First-principles data

- Hf₀.₅Zr₀.₅O₂ (polar orthorhombic Pca2₁) doped with Ca on 3.12% of the cation sublattice and charge-balanced by vacancies on 1.56% of O sites, (001) film, in-plane biaxial strain 0%, a single quasi-random Zr₁₆Hf₁₅CaO₆₃ configuration, best (lowest) unconstrained path found for reversing P in 32 f.u.: DFT-LDA (remark: not checked against measurements) polarization reversal barrier 36.3 meV per formula unit
- low-density a-InGaZnO₄ (ρ = 4.75 g/cm³), O atom (of a hydroxyl; neighbours Zn at 2.08 Å (which has 4 O), Zn at 2.13 Å (4 O), In at 2.17 Å (5 O); H at 0.971 Å; 0.97 Å from the defect) at interstitial H (charge -1; as a hydroxyl; nearest metals Zn at 2.5 Å, In at 2.6 Å, Zn at 2.6 Å, In at 3.0 Å and Zn at 3.0 Å): LAK on r²SCAN geometries (remark: such values missed their lab check; a learned potential made the glass; it may ionize in a larger cell; metals trap two of the electrons, and in HSE06 such forms are almost never as stable as charge +1) ¹⁷O NMR quadrupolar coupling parameter C_Q -6.64 MHz, electric field gradient asymmetry parameter 0.47
- freestanding HfO₂ membrane with (001) faces and 6 cation layers, derived from the monoclinic P21/c polymorph, 2×1 cell, bare, doped with 2 La for Hf and 1 O vacancy per 53 Å² cell, dopants in the outermost cation layer: r²SCAN+rVV10 (remark: this method missed its lab check; includes a lasting rearrangement of the host; the doped film is only metastable with the dopants in the middle) ΔE_seg referenced to the film's central layers (negative if exothermic) -2.010 eV per La
- Si(111), with one H on each top Si atom, etch step (*Si)3SiH + HCl(g) → (*Si)2SiHCl + *SiH (HCl breaking the Si-Si back bond), 1.15 nm² cell: HSE06-D3(BJ)//r²SCAN+rVV10 (remark: not checked against measurements) E_ads before reaction (negative = bound) -0.17 eV, energy change from the separated reactants to the product 0.00 eV
- monoclinic P21/c ZrO₂ with 6.25% cation-site Al doping and 1.56% of O sites vacant for charge compensation, epitaxially strained to the (001) plane of the polar phase at +1% biaxial strain, in its own lowest-energy orientation, single Zr₃₀Al₂O₆₃ SQS: r²SCAN+rVV10 mean Z* of Al 3.34 e, mean Z* of Zr 5.25 e, mean Z* of O -2.60 e
- isolated neutral F–Rb atom pair, most stable electronic state found, E = 0 for the dissociated atoms: scalar-relativistic r²SCAN (remark: not checked against measurements) pair potential V(r) at r = 0.45 Å 938.8 eV, pair potential V(r) at r = 0.5 Å 700.3 eV, pair potential V(r) at r = 0.6 Å 409.2 eV, pair potential V(r) at r = 0.7 Å 240.3 eV, pair potential V(r) at r = 0.8 Å 140.3 eV, pair potential V(r) at r = 0.9 Å 82.83 eV
- gas-phase oxidative addition Rh(EtCp)(CO) + SiH4 → RhH(EtCp)(SiH3)(CO): ωB97X-D3(BJ) Hirshfeld charge q_Rh in reactant 1 0.21 e, Si–H interatomic distance for the bond undergoing reaction in the second reactant 1.48 Å, Si–H Mayer bond order in the second reactant (reacting bond) 0.96, Hirshfeld partial charge on the Si atom of the second reactant 0.29 e
- amorphous SiO₂ with 4.1 OH/nm², reaction [C4H9O3P]H* + HfCl4 → [C4H9O3P]HfCl3* + HCl at a full inhibitor layer of butylphosphonic acid (bound by BuPO3H2 + OH* → PC4H10O3* + H2O; 3.4 per nm²), less one molecule per cell,, surface cell area 1.45 nm², p = 10 Pa: transition-state theory on r²SCAN+rVV10 (remark: not checked against measurements; from a constrained structure, not a true saddle; one patch of a glass that a learned potential made; the constraint may raise the top; the products lie above the transition state; the separated products may be too high; the slab has a lower form; with estimated vibrations) log10 of the net rate per site in s⁻¹ at 150 °C, for this reaction in the absence of competing ones 2.0, log10 of the net rate per site in s⁻¹ at 250 °C, for this reaction in the absence of competing ones 4.0, log10 of the net rate per site in s⁻¹ at 350 °C, for this reaction in the absence of competing ones 4.1
- Mo₃Si (trimolybdenum silicide) in Pm3̄n, point defect Ge_Mo: r2SCAN meta-GGA relaxation volume in a 216-site supercell 1.5 Å^3, shortest defect–Mo distance 2.40 Å, Q_Bader(Ge), defect atom -0.12 e
- wurtzite gallium nitride, point defect Mn_Ga, lowest-energy configuration for each charge state: r2SCAN meta-GGA (remark: not checked against measurements) E(+1/0) - E_VBM 0.82 eV, shift per unit pressure of the (+1/0) defect level measured from the valence band edge, ET − EV 8 meV/GPa, pressure coefficient of EC − ε(+1/0) 27 meV/GPa
- NH₂/H-terminated AlN(101̄0), with one NH₂ per surface Al and one H per surface N, reaction N-H* + N-AlMe(OiPr)* → (N)2Al(OiPr)* + CH4 (later ligand exchange; following N-H* + AlMe2(OiPr) → N-AlMe(OiPr)* + CH4; the grafted Al is bonded to one N and one NH2 of the surface), A = 0.93 nm² per surface cell: transition-state theory on RPBE//r²SCAN+rVV10 (remark: r2SCAN+rVV10 missed its lab check on barriers; may be largely strain) log10 of the rate coefficient for crossing the barrier, in s⁻¹, at 100 °C -5.5, log10 of the rate coefficient for crossing the barrier, in s⁻¹, at 200 °C -1.7, log10 of the rate coefficient for crossing the barrier, in s⁻¹, at 300 °C 0.9, log10 of the rate coefficient for crossing the barrier, in s⁻¹, at 400 °C 2.6
- a-In–Ga–Zn–O with cation ratio In:Ga:Zn = 1:3:6, O atom (bonded to 1 Ga and 3 Zn; 2.46 Å from the defect) at an O vacancy holding one H (charge -1; as H on metal; the missing O was bonded to 2 Ga and 2 Zn; nearest metals Ga at 1.3 Å, Zn at 1.8 Å, Zn at 2.0 Å, Zn at 3.1 Å and Ga at 3.6 Å): r2SCAN meta-GGA (remark: not checked against measurements; a learned potential made the glass; metals trap two of the electrons, and in HSE06 such forms are almost never as stable as charge +1; includes a lasting rearrangement of the glass; without the cell's charged background, about 0.2 eV higher per unit of positive charge; with the core hole its sign may differ) O 1s binding energy shift without final-state effects, relative to the O average in the defect-free film -0.20 eV, change in the atom's initial-state O 1s binding energy on introducing the defect -0.37 eV
- hydrogenated amorphous silicon carbonitride (a-SiCN:H, 21 at.% H, Si₄₆N₃₂C₂₆H₂₈ cell), reaction Si-C + NH3 → Si-NH2 + H-C of one molecule with one Si-C bond, at one 1.92 Å bond picked for a low transition state, with the attacked Si bonded to 1 H, 1 N and 2 C, and the leaving C to 1 H and 3 Si at angles of 97°, 112° and 133° to the bond, with the molecule beside it, before it reacts: r²SCAN+rVV10 (remark: the glass is a bond-switching model) Bader atomic charge Q of the attacked silicon centre 2.88 e, q_Bader(leaving C) -2.08 e, Bader charge on the N atom of the molecule -1.36 e, partial charge (Bader) on the transferred H 0.45 e
- the reaction RhO(CH2CHCHCH2)* → RhO* + CH2CHCHCH2* on Rh(211): r²SCAN+rVV10//rev-vdW-DF2 (remark: the same calculation in rev-vdW-DF2 missed its lab check; the slab's lower magnetic state isn't used) activation barrier relative to the adsorbed reactant 0.39 eV
- Al₂O₃ in non-crystalline form, reaction Al-O + HF → Al-F + H-O of one molecule with one Al-O bond, a single typical 1.79 Å bond between the attacked Al (bound to 4 O) and the leaving O (bound to 3 Al, angles to the bond 125° and 134°): PBE0-D3(BJ) on r²SCAN+rVV10 geometries (remark: a learned potential made the glass) theoretical zone-centre energy gap of the cell prior to the molecule's arrival 6.29 eV
- IrGe in Pnma, r2SCAN structure, axes b < a < c: r²SCAN + Boltzmann transport with a constant mean free path (remark: this method missed its lab check; so anisotropic that a polycrystal's value can lie far from the mean) effective carrier density derived from the magnitude of the averaged Hall coefficient at 295 K 4.04 ×10²² cm⁻³, μH/λ at 295 K (mean free path λ in nm) 1.39 cm²/Vs
- the reaction Co(acac)3(g) + 2 SiH3N(CH3)2(g) → CoSi2(s) + 2 HN(CH3)2(g) + 2 CH3CCH(g) + 3 CH2CO(g) + 3 CO(g) + 11/2 H2(g), acac: acetylacetonate: RPBE//rev-vdW-DF2 (remark: this method missed its lab check, putting depositions too far uphill) reaction energy (electronic) 9.67 eV, free energy change of the reaction at 200 °C, 1 bar of each gas -0.67 eV, free energy change of the reaction at 300 °C, 1 bar of each gas -2.53 eV, free energy change of the reaction at 400 °C, 1 bar of each gas -4.39 eV
- reaction Nb(SiH₃)F₄(g) → NbF₄(g) + SiH₃(g): B2GP-PLYP-D3(BJ)//ωB97X-D3(BJ) (remark: not checked against measurements) dissociation energy at 0 K 1.84 eV
- gaseous CoCl(CO), name: carbonylchlorocobalt: ωB97M-V//ωB97X-D3(BJ) (remark: not checked against measurements; unsure, as CCSD(T) disagrees; spin-contaminated) adiabatic electron affinity (EA_a) 1.63 eV
- enol-Hacac(ads) on pristine GaAs(110), 0.74 intact molecules per nm²: HSE06-D3//r²SCAN+rVV10 (remark: the same calculation in r2SCAN+rVV10 missed its lab check) electronic adsorption energy ΔE_ads, exothermic negative -1.12 eV
- rearranged model of NH₂- and NH-bearing amorphous Si₃N₄ with HF adsorbed at an areal density of 1.7 nm⁻², surface area of 1.16 nm² per cell: RPBE//r²SCAN+rVV10 (remark: a rebuilt layer, which a real surface needn't reach; one patch of a glass that a learned potential made) change in the vacuum level from the unmodified surface, with potentials aligned deep in the slab -0.07 eV
- molybdenite (molybdenum disulfide) in P6₃/mmc, point defect Hᵢ: r²SCAN+rVV10 with HSE06 band edges (remark: a charge may not be stable; such peaks were too low in GaN; not checked against measurements) luminescence band maximum for radiative capture of a hole by the defect with charge 0 0.45 eV
- the I2 stacking fault on (0001) in a random hcp Ru0.917Ta0.083 alloy, without segregation: r2SCAN meta-GGA (remark: this method missed its lab check) stacking fault energy (SFE) 519 mJ/m²
- H-transfer step from adsorbed CH₃N(C)CH₂CN(CH₂)CH₃ to the Ni(111) surface, CH₃N(C)CH₂CN(CH₂)CH₃* → CH₃N(C)CH₂CN(CH)CH₃* + H*: harmonic transition-state theory on r²SCAN+rVV10//rev-vdW-DF2 (remark: the same calculation in rev-vdW-DF2 missed its lab check on barriers) 200 °C forward rate constant, log10(k/s⁻¹) 9.2, 300 °C forward rate constant, log10(k/s⁻¹) 10.0, 400 °C forward rate constant, log10(k/s⁻¹) 10.5, log10 of the reverse rate coefficient in s⁻¹ per surface site at 300 °C, for unit coverages of the reacting species 7.7
- amorphous In-Ga-Zn oxide (In:Ga:Zn = 4:2:3), O atom (of a hydroxyl; neighbours Ga at 1.97 Å (which has 4 O), Zn at 1.97 Å (4 O), In at 2.33 Å (6 O); H at 0.977 Å; 0.98 Å from the defect) at interstitial H (charge -1; as a hydroxyl; nearest metals Ga at 2.4 Å, Zn at 2.5 Å, Ga at 2.8 Å, Ga at 2.9 Å and In at 3.0 Å): r2SCAN meta-GGA (remark: such values missed their lab check; a learned potential made the glass; it may ionize in a larger cell; metals trap two of the electrons, and in HSE06 such forms are almost never as stable as charge +1; includes a lasting rearrangement of the glass) ¹⁷O NMR quadrupolar coupling parameter C_Q -6.11 MHz, electric field gradient asymmetry parameter 0.62
- splitting of the Si–Si linkage in SiH₂(SiH₃)-SiH₃ (a molecular model of silicon) by the combined action of two HF in water, adduct-free direct pathway, 1 M etchant as a preformed complex, 3 added explicit waters: r²SCAN-D4/SMD//B3LYP-D4 (remark: this method missed its lab check) ΔG(separated reactants → reactant complex) at 25 °C 29.3 kJ/mol, activation free energy with respect to the isolated reactants at 25 °C (Si–Si scission with Si–F formation and 5 H transfers) 119.5 kJ/mol, Gibbs free energy of the product complex relative to the separated reactants at 25 °C -37.4 kJ/mol
- gaseous Ti(SH)2, name: bis(sulfanyl)titanium: PBE0-D3(BJ)//ωB97X-D3(BJ) (remark: not checked against measurements; a ground state's spin is unsure; not a one-electron transition, so may not be a spectrum's first strong band) E(neutral) − E(anion) at the anion's equilibrium geometry 1.23 eV
- aqueous conversion of [Pb(SO4)(H2O)3] (distorted seesaw, singlet, ligand bound by 1 sulfuryl O) to [Pb(SO4)(H2O)4] (square pyramidal, singlet, ligand bound by 1 sulfuryl O), balanced by liquid water; ligand, in any protonation state: sulfate: r²SCAN-D4/SMD//B3LYP-D4 with no outer waters (remark: not checked against measurements) ΔG⦵ at 25 °C 7.2 kJ/mol
- baddeleyite-type hafnium oxide, point defect F_O, defect of charge -1 on a 3-coordinated O site, orientation average, excluding phonon scattering by free carriers: PBEsol (partly with r²SCAN force constants) + T-matrix and Boltzmann transport (remark: the same calculation in r2SCAN missed its lab check on dopants that give free carriers; the defect's scattering is probably a little low; the change in the bonds probably reaches beyond the atoms calculated; the host's anharmonic force constants fit less well than usual; sensitive to a small gap between the defect's levels) critical defect concentration for a 10% drop in κL at room temperature 5.8e+19 cm^-3, critical defect concentration for a 50% drop in κL at room temperature 8.8e+20 cm^-3
- gas-phase reaction CH3CH(CH3)CH3 → CH3C(CH2)CH3 + H2: PBE0-D3(BJ) (remark: not checked against measurements) molar reaction enthalpy at 298 K 131.0 kJ/mol, reaction entropy ΔS at T = 298 K and p = 1 bar 127 J/(mol K)
- the reaction CNCO* → CN* + CO* on Ru(10-15): rev-vdW-DF2 (remark: this method missed its lab check; no saddle was found on the path) E_max(proposed path) − E(adsorbed reactant) 0.00 eV
- TaH3Cp2 adsorbed on Si-terminated TaSi2(10-12): optB88-vdW//rev-vdW-DF2 (remark: the same calculation in rev-vdW-DF2 missed its lab check) adsorbate binding energy (negative = attractive) -1.42 eV, E_form (ref. Ta(s), CH₄(g), H₂(g)) 9.42 eV